Relaxed structures from a DFT study of Si2H6 adsorbed on Si-terminated TaSi2(10-12) precovered with 3.9 N(CH3)2 per nm²

They can include metastable forms and reference structures, such as a clean host or a free molecule. Learned potentials proposed many of the starting structures, and made any amorphous part.

A slab (C12H42N6Si62Ta27), relaxed in rev-vdW-DF2 with the first 45 atoms held:
149
Lattice="14.3049 0 0 -4.6427 10.6756 0 0 0 27.5" pbc="T T F"
Si 10.787 1.638 6
Si 6.519 2.264 6.038
Si -0.298 5.197 6
Si 9.74 5.822 6.038
Si 2.923 8.755 6
Si -1.344 9.381 6.038
Si 13.721 0.529 6.488
Si 2.636 4.087 6.488
Si 5.857 7.646 6.488
Ta 8.317 0.564 6.88
Si 4.068 1.101 6.86
Ta 11.538 4.123 6.88
Si 7.289 4.66 6.86
Ta 0.454 7.681 6.88
Si 10.509 8.218 6.86
Ta 0.257 3.004 7.31
Ta 3.478 6.563 7.31
Ta 6.698 10.121 7.31
Ta 1.67 0.107 7.74
Ta 4.891 3.665 7.74
Ta 8.112 7.224 7.74
Si 9.069 3.049 7.759
Si -2.015 6.607 7.759
Si 1.205 10.166 7.759
Si 12.182 1.921 8.132
Si 1.098 5.48 8.132
Si 4.319 9.038 8.132
Si 6.761 2.045 8.581
Si 2.493 2.671 8.62
Si 9.981 5.604 8.581
Si 5.714 6.229 8.62
Si -1.103 9.162 8.581
Si 8.935 9.788 8.62
Si 9.695 0.936 9.069
Si -1.389 4.494 9.069
Si 1.831 8.053 9.069
Si 0.042 1.508 9.442
Si 3.263 5.067 9.442
Si 6.483 8.625 9.442
Ta 4.291 0.971 9.461
Ta 7.512 4.53 9.461
Ta 10.733 8.088 9.461
Ta 10.536 3.411 9.891
Ta -0.548 6.97 9.891
Ta 2.672 10.528 9.891
Ta 11.963 0.519 10.298
Si 5.039 3.472 10.311
Ta 0.863 4.082 10.282
Si 8.283 7.021 10.318
Ta 4.09 7.643 10.305
Si -2.834 10.568 10.313
Si 8.167 2.322 10.695
Si 11.393 5.886 10.679
Si 0.315 9.433 10.677
Si 1.701 6.633 11.147
Si 12.798 3.103 11.167
Si 5.91 6.024 11.207
Si 4.914 10.194 11.167
Si 2.655 2.482 11.308
Si 9.127 9.542 11.366
Si 8.834 4.913 11.662
Si 5.682 1.36 11.764
Si -2.255 8.457 11.761
Ta 0.269 1.421 12.019
Ta 3.511 4.992 11.989
Ta 6.706 8.511 12.028
Si -0.688 5.437 12.106
Si 10.401 1.873 12.196
Si 2.493 9.039 12.164
Ta 3.307 0.215 12.338
Ta 6.525 3.809 12.362
Ta 9.758 7.238 12.476
Ta 11.103 4.46 12.801
Ta 0.069 7.976 12.756
Si 12.186 0.299 12.894
Ta 7.962 0.84 12.873
Si 1.155 3.961 12.921
Si 4.279 7.548 12.936
Si 7.246 6.23 13.208
Si 4.13 2.773 13.263
Si -3.648 9.915 13.336
Si 8.83 3.235 13.516
Si 0.91 10.328 13.55
Si -2.077 6.796 13.572
Si 12.828 2.645 13.742
Si 2.012 6.515 13.808
Si 5.201 9.922 13.813
H 12.203 4.228 14.235
H 9.646 7.322 14.419
N 6.746 0.29 14.822
H 2.729 0.726 14.777
Si 9.754 5.706 14.765
N 3.785 2.538 14.957
H 6.229 2.331 15.141
H 2.635 8.922 15.103
N -3.807 9.745 15.09
H 8.424 10.142 15.177
H 0.612 1.474 15.25
H -1.777 9.242 15.435
C 3.284 1.315 15.534
N 13.096 2.49 15.469
H 4.452 4.457 15.45
N 5.624 9.81 15.513
N 2.166 6.353 15.553
H 6.233 7.796 15.567
H 9.924 1.203 15.73
C 6.592 1.467 15.702
H 0.074 6.113 15.717
H 4.236 6.662 15.723
C 9.211 9.611 15.734
C 2.438 9.819 15.701
H 8.905 8.549 15.824
H 4.076 0.661 15.948
C 3.997 3.585 15.934
H 10.786 5.935 15.858
C -2.76 9.171 15.92
C 0.108 2.141 15.959
H 7.577 1.716 16.129
H 0.743 3.044 16.093
H 11.293 3.397 16.103
H 6.723 4.829 16.107
H -2.943 8.098 16.134
C 6.077 8.648 16.247
C 10.303 0.348 16.313
H 3.329 10.054 16.296
H 2.576 1.532 16.352
H 3.034 3.893 16.382
Si 8.123 5.236 16.424
C 0.958 6.253 16.357
C 3.338 6.63 16.353
H 1.591 9.611 16.381
H 5.904 1.243 16.537
C 12.32 3.231 16.453
H 11.338 0.582 16.624
H -1.538 4.218 16.685
H 4.667 3.253 16.751
H 7.028 8.848 16.769
H 9.257 10.03 16.758
H 0.039 1.624 16.934
H 3.244 7.604 16.872
H -2.727 9.703 16.892
H 0.795 7.169 16.962
H 5.345 8.352 17.023
H 1.024 5.398 17.058
H 3.49 5.866 17.139
H 9.689 0.251 17.232
H 8.751 4.108 17.201
H 12.27 2.654 17.395
H 8.05 6.407 17.363

A slab (C12H42N6Si62Ta27), relaxed in rev-vdW-DF2 with the first 45 atoms held:
149
Lattice="14.3049 0 0 -4.6427 10.6756 0 0 0 27.5" pbc="T T F"
Si 10.787 1.638 6
Si 6.519 2.264 6.038
Si -0.298 5.197 6
Si 9.74 5.822 6.038
Si 2.923 8.755 6
Si -1.344 9.381 6.038
Si 13.721 0.529 6.488
Si 2.636 4.087 6.488
Si 5.857 7.646 6.488
Ta 8.317 0.564 6.88
Si 4.068 1.101 6.86
Ta 11.538 4.123 6.88
Si 7.289 4.66 6.86
Ta 0.454 7.681 6.88
Si 10.509 8.218 6.86
Ta 0.257 3.004 7.31
Ta 3.478 6.563 7.31
Ta 6.698 10.121 7.31
Ta 1.67 0.107 7.74
Ta 4.891 3.665 7.74
Ta 8.112 7.224 7.74
Si 9.069 3.049 7.759
Si -2.015 6.607 7.759
Si 1.205 10.166 7.759
Si 12.182 1.921 8.132
Si 1.098 5.48 8.132
Si 4.319 9.038 8.132
Si 6.761 2.045 8.581
Si 2.493 2.671 8.62
Si 9.981 5.604 8.581
Si 5.714 6.229 8.62
Si -1.103 9.162 8.581
Si 8.935 9.788 8.62
Si 9.695 0.936 9.069
Si -1.389 4.494 9.069
Si 1.831 8.053 9.069
Si 0.042 1.508 9.442
Si 3.263 5.067 9.442
Si 6.483 8.625 9.442
Ta 4.291 0.971 9.461
Ta 7.512 4.53 9.461
Ta 10.733 8.088 9.461
Ta 10.536 3.411 9.891
Ta -0.548 6.97 9.891
Ta 2.672 10.528 9.891
Ta 11.949 0.527 10.296
Si 5.035 3.439 10.286
Ta 0.862 4.085 10.294
Si 8.274 7.019 10.299
Ta 4.082 7.636 10.287
Si -2.815 10.554 10.297
Si 8.187 2.309 10.701
Si 11.402 5.866 10.718
Si 0.311 9.425 10.721
Si 4.902 10.18 11.129
Si 2.68 2.472 11.23
Si 12.767 3.077 11.187
Si 1.695 6.633 11.189
Si 9.14 9.597 11.21
Si 5.89 6.065 11.295
Si 5.655 1.354 11.72
Si 8.927 4.907 11.729
Si -2.175 8.475 11.735
Ta 0.291 1.41 12.002
Ta 3.517 4.963 11.996
Ta 6.75 8.556 11.968
Si 10.359 1.907 12.194
Si -0.738 5.468 12.204
Si 2.494 9.03 12.197
Ta 6.511 3.804 12.319
Ta 3.292 0.258 12.37
Ta 9.751 7.38 12.354
Si 12.201 0.38 12.912
Ta 7.899 0.867 12.86
Si 1.081 3.904 12.892
Ta 11.166 4.374 12.894
Si 4.305 7.44 12.924
Ta 0.084 7.942 12.884
Si 4.115 2.7 13.167
Si -3.771 9.793 13.164
Si 7.356 6.331 13.266
Si 5.109 9.883 13.515
Si 8.725 3.25 13.557
Si -2.334 6.795 13.579
Si 0.893 10.318 13.594
Si 13.053 2.721 13.838
Si 1.857 6.133 13.834
N 6.676 0.434 14.833
N -1.245 7.578 14.848
N 9.884 3.835 14.867
N 6.953 6.398 14.97
H -2.019 9.563 14.976
H 10.471 1.791 15.1
H 5.693 2.305 15.058
H 6.147 4.465 15.106
H 2.327 3.574 15.238
H 9.354 5.866 15.219
H 7.785 8.314 15.234
H 2.931 9.218 15.186
H -0.125 0.359 15.299
H -0.475 5.656 15.308
N -0.824 2.34 15.51
N 2.286 5.669 15.49
C 6.112 5.43 15.636
C -1.69 8.747 15.63
C 6.183 1.541 15.673
C 10.188 2.655 15.714
H 5.056 5.759 15.651
C 7.093 7.619 15.734
C 2.634 10.112 15.745
H 1.13 1.514 15.813
C 9.607 4.963 15.778
C -0.815 6.56 15.824
C 0.054 1.256 15.909
H 6.116 8.137 15.858
C 2.614 4.341 15.971
H 7.033 2.007 16.201
H -1.663 4.116 16.242
H 3.695 4.216 16.183
H 2.057 7.635 16.171
H -0.84 9.115 16.233
H 3.529 10.542 16.226
H 9.3 2.385 16.318
H -2.521 8.473 16.308
H 5.456 1.17 16.42
H 11.006 2.889 16.402
H 10.513 5.16 16.378
H 0.008 6.957 16.434
H 11.541 0.072 16.461
H 8.78 4.716 16.47
H -1.654 6.305 16.499
C 2.487 6.684 16.505
H 1.906 9.83 16.531
C -0.968 3.331 16.56
H 6.442 5.272 16.683
H 3.561 6.856 16.729
H 7.483 7.388 16.745
H -0.006 3.814 16.818
H 2.072 4.134 16.914
H -0.134 0.998 16.968
H 12.946 2.867 17.487
H 1.999 6.395 17.456
H 9.505 8.777 17.686
Si 6.758 10.427 17.913
H 5.601 9.497 18.092
H 11.095 1.014 18.656
Si 8.732 9.467 18.763
H 9.607 10.519 19.364
H 8.409 8.467 19.826

A slab (C12H42N6Si62Ta27), relaxed in rev-vdW-DF2 with the first 45 atoms held:
149
Lattice="14.3049 0 0 -4.6427 10.6756 0 0 0 27.5" pbc="T T F"
Si 10.787 1.638 6
Si 6.519 2.264 6.038
Si -0.298 5.197 6
Si 9.74 5.822 6.038
Si 2.923 8.755 6
Si -1.344 9.381 6.038
Si 13.721 0.529 6.488
Si 2.636 4.087 6.488
Si 5.857 7.646 6.488
Ta 8.317 0.564 6.88
Si 4.068 1.101 6.86
Ta 11.538 4.123 6.88
Si 7.289 4.66 6.86
Ta 0.454 7.681 6.88
Si 10.509 8.218 6.86
Ta 0.257 3.004 7.31
Ta 3.478 6.563 7.31
Ta 6.698 10.121 7.31
Ta 1.67 0.107 7.74
Ta 4.891 3.665 7.74
Ta 8.112 7.224 7.74
Si 9.069 3.049 7.759
Si -2.015 6.607 7.759
Si 1.205 10.166 7.759
Si 12.182 1.921 8.132
Si 1.098 5.48 8.132
Si 4.319 9.038 8.132
Si 6.761 2.045 8.581
Si 2.493 2.671 8.62
Si 9.981 5.604 8.581
Si 5.714 6.229 8.62
Si -1.103 9.162 8.581
Si 8.935 9.788 8.62
Si 9.695 0.936 9.069
Si -1.389 4.494 9.069
Si 1.831 8.053 9.069
Si 0.042 1.508 9.442
Si 3.263 5.067 9.442
Si 6.483 8.625 9.442
Ta 4.291 0.971 9.461
Ta 7.512 4.53 9.461
Ta 10.733 8.088 9.461
Ta 10.536 3.411 9.891
Ta -0.548 6.97 9.891
Ta 2.672 10.528 9.891
Ta 11.939 0.518 10.298
Si 5.025 3.44 10.288
Ta 0.861 4.098 10.336
Si 8.252 7.018 10.311
Ta 4.083 7.636 10.294
Si -2.805 10.569 10.325
Si 8.185 2.316 10.699
Si 11.346 5.886 10.701
Si 0.306 9.421 10.72
Si 1.726 6.673 11.138
Si 2.684 2.452 11.187
Si 12.8 3.068 11.221
Si 9.138 9.596 11.192
Si 4.912 10.188 11.172
Si 5.918 6.05 11.274
Si 5.72 1.342 11.667
Si -2.226 8.49 11.712
Si 8.913 4.916 11.755
Ta 0.317 1.423 12.049
Ta 3.543 4.947 11.986
Si -0.814 5.398 12.047
Ta 6.733 8.536 11.983
Si 10.346 1.887 12.155
Si 2.54 8.98 12.223
Ta 6.507 3.799 12.335
Ta 9.741 7.376 12.357
Ta 3.297 0.238 12.467
Ta 7.95 0.831 12.837
Si 12.149 0.321 12.913
Ta 11.158 4.333 12.902
Si 4.357 7.373 12.9
Ta -0.005 7.967 12.913
Si 4.178 2.715 13.101
Si 1.253 5.545 13.168
Si -3.876 9.797 13.203
Si 7.381 6.314 13.328
Si -2.281 6.731 13.484
Si 0.987 10.362 13.467
Si 1.607 3.202 13.619
Si 8.713 3.234 13.551
Si 4.98 9.601 13.822
Si 12.896 2.532 13.862
H 3.021 0.196 14.339
N 6.608 0.423 14.817
N 9.936 3.766 14.831
Si -1.187 9.358 14.802
H 10.238 1.688 15.049
H 5.807 2.389 14.97
N 7.221 6.318 15.077
H 5.836 4.745 15.19
H 9.631 5.827 15.159
H 2.61 9.133 15.241
N 2.12 3.194 15.312
H 2.94 5.145 15.287
H 8.187 8.179 15.253
H 13.346 0.089 15.446
Si 0.412 7.021 15.416
H 4.461 7.162 15.464
H -2.485 8.963 15.469
N 5.246 9.121 15.522
H 1.667 1.164 15.579
C 6.179 1.583 15.613
N 13.256 2.198 15.563
H 0.104 5.559 15.587
C 10.146 2.577 15.682
C 9.902 4.936 15.724
C 6.584 5.246 15.823
C 2.376 10.059 15.774
H 10.959 0.183 15.948
C 2.857 4.27 15.947
C 7.846 7.352 15.893
H -0.421 9.962 15.946
H 1.775 7.166 16.033
C 2.212 1.972 16.079
H -1.311 4.222 16.072
C 13.411 0.898 16.189
H 3.266 1.655 16.2
H 7.046 1.967 16.179
H 3.884 3.94 16.204
H 7.294 4.473 16.174
H 10.906 5.086 16.152
C 4.655 7.974 16.181
H 5.391 1.29 16.33
H 11.046 2.694 16.291
H 3.256 10.404 16.328
H 9.277 2.441 16.353
C -0.987 3.279 16.533
H 8.718 6.98 16.461
H -0.481 7.607 16.501
H 1.559 9.854 16.488
C 5.764 10.078 16.473
H 9.194 4.774 16.555
H 7.138 7.748 16.631
H 0.066 0.798 16.72
H 6.068 5.644 16.713
H 3.698 8.209 16.687
H 12.622 0.743 16.948
H 0.039 3.433 16.91
H 2.359 4.592 16.881
H 5.327 7.595 16.968
H 1.793 2.112 17.094
H 4.982 10.56 17.099
H 6.465 9.587 17.174
H 12.671 3.069 17.409

A slab (C12H42N6Si62Ta27), relaxed in rev-vdW-DF2 with the first 45 atoms held:
149
Lattice="14.3049 0 0 -4.6427 10.6756 0 0 0 27.5" pbc="T T F"
Si 10.787 1.638 6
Si 6.519 2.264 6.038
Si -0.298 5.197 6
Si 9.74 5.822 6.038
Si 2.923 8.755 6
Si -1.344 9.381 6.038
Si 13.721 0.529 6.488
Si 2.636 4.087 6.488
Si 5.857 7.646 6.488
Ta 8.317 0.564 6.88
Si 4.068 1.101 6.86
Ta 11.538 4.123 6.88
Si 7.289 4.66 6.86
Ta 0.454 7.681 6.88
Si 10.509 8.218 6.86
Ta 0.257 3.004 7.31
Ta 3.478 6.563 7.31
Ta 6.698 10.121 7.31
Ta 1.67 0.107 7.74
Ta 4.891 3.665 7.74
Ta 8.112 7.224 7.74
Si 9.069 3.049 7.759
Si -2.015 6.607 7.759
Si 1.205 10.166 7.759
Si 12.182 1.921 8.132
Si 1.098 5.48 8.132
Si 4.319 9.038 8.132
Si 6.761 2.045 8.581
Si 2.493 2.671 8.62
Si 9.981 5.604 8.581
Si 5.714 6.229 8.62
Si -1.103 9.162 8.581
Si 8.935 9.788 8.62
Si 9.695 0.936 9.069
Si -1.389 4.494 9.069
Si 1.831 8.053 9.069
Si 0.042 1.508 9.442
Si 3.263 5.067 9.442
Si 6.483 8.625 9.442
Ta 4.291 0.971 9.461
Ta 7.512 4.53 9.461
Ta 10.733 8.088 9.461
Ta 10.536 3.411 9.891
Ta -0.548 6.97 9.891
Ta 2.672 10.528 9.891
Ta 11.948 0.526 10.294
Si 5.034 3.44 10.286
Ta 0.861 4.085 10.295
Si 8.273 7.019 10.299
Ta 4.081 7.635 10.288
Si -2.815 10.555 10.298
Si 8.186 2.31 10.7
Si 11.402 5.866 10.718
Si 0.31 9.425 10.722
Si 4.901 10.179 11.13
Si 2.68 2.474 11.231
Si 12.769 3.077 11.188
Si 1.694 6.632 11.19
Si 9.141 9.598 11.21
Si 5.892 6.067 11.297
Si 5.655 1.357 11.72
Si 8.928 4.909 11.728
Si -2.174 8.476 11.736
Ta 0.292 1.409 12.001
Ta 3.519 4.965 11.996
Ta 6.751 8.556 11.968
Si 10.355 1.907 12.189
Si -0.738 5.466 12.202
Si 2.493 9.03 12.198
Ta 6.509 3.808 12.322
Ta 3.292 0.26 12.37
Ta 9.753 7.381 12.353
Si 12.191 0.368 12.902
Ta 7.899 0.867 12.859
Si 1.075 3.893 12.898
Ta 11.166 4.37 12.892
Si 4.304 7.435 12.927
Ta 0.084 7.941 12.884
Si 4.114 2.701 13.168
Si -3.766 9.796 13.164
Si 7.36 6.335 13.274
Si 5.094 9.866 13.514
Si 8.722 3.254 13.555
Si -2.333 6.791 13.576
Si 0.891 10.32 13.594
Si 13.007 2.659 13.838
Si 1.846 6.12 13.831
N 6.671 0.44 14.832
N 9.888 3.833 14.862
N -1.245 7.566 14.85
N 6.987 6.427 14.983
H -2.017 9.551 14.981
H 10.464 1.784 15.092
H 5.699 2.317 15.053
H 6.146 4.51 15.142
H 13.925 0.22 15.249
H 9.368 5.863 15.227
H 7.839 8.341 15.202
H 2.922 9.222 15.193
H 2.302 3.568 15.259
H -0.475 5.643 15.306
N -0.919 2.242 15.512
N 2.276 5.668 15.488
C -1.689 8.734 15.634
C 6.182 1.551 15.669
C 10.181 2.648 15.705
C 6.157 5.471 15.68
H 5.11 5.824 15.748
C 7.169 7.651 15.737
C 2.628 10.121 15.747
C 9.623 4.957 15.781
C -0.82 6.544 15.824
H 6.201 8.172 15.9
C -0.237 1.044 15.962
C 2.621 4.344 15.97
H 0.856 1.199 16.081
H 3.709 4.218 16.14
H 7.034 2.013 16.199
H -1.58 4.098 16.227
H 2.035 7.636 16.158
H -0.84 9.1 16.238
H 3.526 10.554 16.219
H 9.284 2.383 16.297
H -2.521 8.46 16.31
H 5.452 1.185 16.415
H 10.996 2.877 16.401
H 10.534 5.146 16.374
H -0.002 6.938 16.441
H 8.8 4.709 16.478
H -1.663 6.284 16.493
C 2.481 6.692 16.492
H 1.904 9.845 16.538
C -0.963 3.252 16.551
H 6.529 5.298 16.71
H 3.556 6.88 16.7
H 7.605 7.429 16.733
H 6.242 10.652 16.703
H 0.044 3.638 16.804
H 13.661 0.724 16.94
H 2.115 4.151 16.936
H 12.909 2.837 17.483
H 2.009 6.404 17.453
Si 5.97 10.31 18.131
H 5.02 9.156 18.177
H 8.35 1.816 18.71
H 7.25 9.895 18.781
H 10.574 2.656 19.186
Si 9.685 1.458 19.28
H 9.501 1.117 20.723

A slab (C12H42N6Si62Ta27), relaxed in rev-vdW-DF2 with the first 45 atoms held:
149
Lattice="14.3049 0 0 -4.6427 10.6756 0 0 0 27.5" pbc="T T F"
Si 10.787 1.638 6
Si 6.519 2.264 6.038
Si -0.298 5.197 6
Si 9.74 5.822 6.038
Si 2.923 8.755 6
Si -1.344 9.381 6.038
Si 13.721 0.529 6.488
Si 2.636 4.087 6.488
Si 5.857 7.646 6.488
Ta 8.317 0.564 6.88
Si 4.068 1.101 6.86
Ta 11.538 4.123 6.88
Si 7.289 4.66 6.86
Ta 0.454 7.681 6.88
Si 10.509 8.218 6.86
Ta 0.257 3.004 7.31
Ta 3.478 6.563 7.31
Ta 6.698 10.121 7.31
Ta 1.67 0.107 7.74
Ta 4.891 3.665 7.74
Ta 8.112 7.224 7.74
Si 9.069 3.049 7.759
Si -2.015 6.607 7.759
Si 1.205 10.166 7.759
Si 12.182 1.921 8.132
Si 1.098 5.48 8.132
Si 4.319 9.038 8.132
Si 6.761 2.045 8.581
Si 2.493 2.671 8.62
Si 9.981 5.604 8.581
Si 5.714 6.229 8.62
Si -1.103 9.162 8.581
Si 8.935 9.788 8.62
Si 9.695 0.936 9.069
Si -1.389 4.494 9.069
Si 1.831 8.053 9.069
Si 0.042 1.508 9.442
Si 3.263 5.067 9.442
Si 6.483 8.625 9.442
Ta 4.291 0.971 9.461
Ta 7.512 4.53 9.461
Ta 10.733 8.088 9.461
Ta 10.536 3.411 9.891
Ta -0.548 6.97 9.891
Ta 2.672 10.528 9.891
Ta 11.949 0.528 10.297
Si 5.034 3.439 10.286
Ta 0.862 4.085 10.294
Si 8.274 7.019 10.299
Ta 4.082 7.636 10.287
Si -2.815 10.554 10.298
Si 8.187 2.309 10.701
Si 11.402 5.866 10.718
Si 0.311 9.425 10.721
Si 4.902 10.18 11.129
Si 2.68 2.471 11.23
Si 12.767 3.078 11.187
Si 1.695 6.633 11.189
Si 9.14 9.597 11.21
Si 5.89 6.064 11.294
Si 5.654 1.354 11.72
Si 8.927 4.908 11.73
Si -2.176 8.475 11.736
Ta 0.291 1.41 12.003
Ta 3.518 4.963 11.995
Ta 6.75 8.556 11.968
Si 10.36 1.907 12.194
Si -0.738 5.468 12.203
Si 2.494 9.03 12.197
Ta 6.511 3.804 12.319
Ta 3.292 0.258 12.37
Ta 9.751 7.38 12.356
Si 12.202 0.38 12.913
Ta 7.899 0.867 12.86
Si 1.081 3.904 12.891
Ta 11.166 4.375 12.894
Si 4.305 7.44 12.924
Ta 0.084 7.942 12.883
Si 4.115 2.7 13.167
Si -3.772 9.793 13.165
Si 7.354 6.332 13.265
Si 5.11 9.884 13.514
Si 8.726 3.25 13.556
Si -2.334 6.796 13.581
Si 0.894 10.318 13.594
Si 13.054 2.725 13.839
Si 1.858 6.132 13.834
N 6.676 0.433 14.834
N -1.241 7.58 14.846
N 9.883 3.837 14.867
N 6.94 6.388 14.967
H -2.017 9.565 14.975
H 10.472 1.794 15.101
H 5.686 2.299 15.059
H 6.174 4.438 15.099
H 2.316 3.57 15.236
H 9.347 5.867 15.217
H 7.739 8.315 15.242
H 2.935 9.218 15.185
H -0.122 0.368 15.31
H -0.471 5.659 15.307
N -0.823 2.35 15.512
N 2.29 5.666 15.489
C 6.107 5.406 15.622
H 5.044 5.711 15.614
C -1.681 8.75 15.628
C 6.182 1.539 15.673
C 10.187 2.657 15.715
C 7.05 7.61 15.731
C 2.635 10.111 15.745
H 1.134 1.527 15.814
C 9.603 4.965 15.778
C -0.808 6.564 15.822
H 6.064 8.115 15.842
C 0.058 1.269 15.914
C 2.607 4.336 15.97
H 7.031 2.009 16.198
H -1.671 4.124 16.238
H 3.685 4.202 16.186
H 2.077 7.634 16.17
H -0.828 9.121 16.224
H 3.53 10.542 16.226
H 9.298 2.386 16.318
H -2.506 8.477 16.313
H 11.533 0.033 16.396
H 5.459 1.165 16.423
H 11.004 2.892 16.404
H 10.508 5.165 16.377
H 0.019 6.961 16.426
H 8.777 4.717 16.47
H -1.643 6.311 16.502
C 2.501 6.68 16.503
H 1.908 9.827 16.53
C -0.973 3.343 16.559
H 6.421 5.26 16.675
H 3.576 6.843 16.725
H 7.429 7.383 16.749
H -0.013 3.831 16.817
H 2.06 4.132 16.912
H -0.126 1.018 16.975
H 9.579 8.813 17.444
H 12.942 2.878 17.487
H 2.011 6.394 17.454
Si 6.823 10.412 17.858
H 5.629 9.551 18.119
H 11.275 1.022 18.599
Si 8.792 9.348 18.596
H 9.656 10.309 19.346
H 8.462 8.21 19.508
